First-principles data

We ran MEAM (force field) on Fe5Mn3 (I4/mmm) and found that its elastic constant C44 is 108.5 GPa, its VRH Poisson's ratio is 0.287, its isotropic aggregate VP is 5.754 km/s, its isotropic aggregate VS is 3.146 km/s and its θD from elastic constants is 457.4 K.
When ordered Ba0.5Sr0.5ZrO3 (Imm2) (+2% [100] uniaxial strain, lateral dimensions fixed) is calculated with rSCAN (remark: doubtful), the directionally averaged hole effective mass (harmonic mean) is 2.415 m_e.
When Au3Nb4 (P6/mmm) is calculated with r2SCAN+rVV10, the volume is 17.7 A^3/atom.
When Pd8Sn2Bi (C2/m) (+1.6% uniaxial strain along [100]) is calculated with r2SCAN, the unit-cell edge length a is 15.04 angstrom, the b-axis lattice constant is 4.053 angstrom, the c is 6.474 angstrom, the D_calc is 11.48 g/cm3, the nearest-neighbor distance averaged over all atoms is 2.692 angstrom and the shortest Sn nearest-neighbour distance is 2.665 angstrom.
We ran rSCAN on FeReGe (P63/mmc) (at the lattice parameters of MnFeGe) and found that its net magnetic moment μ is 0.97 μB per atom.
When GaZnCuSe3 (Cm) (ordered, space group Cm, 57% unlike pairs) is calculated with r2SCAN, the volume is 22.3 A^3/atom.
We ran PET-OMat-S (machine-learned potential) on YGdP2 (R-3m) and found that its bulk modulus B0 is 79 GPa.
We ran r2SCAN on Mg3Hg2SeTe4 (R3m) and found that its volume is 32.9 A^3/atom.